Calculated properties

Formula  Space group  Theory  Remark  Result
(001)-oriented Ag2S3Te surface  Cc, no. 9  r2SCAN+rVV10  may be polar  surface energy 0.46 J/m2
In2NTi2  P-3m1, no. 164  DFT-r2SCAN  -  density 6.88 g/cm³; energy above competing phases 123 meV/atom; cohesive energy 4.64 eV/atom; states at Fermi level 0.82 per eV per atom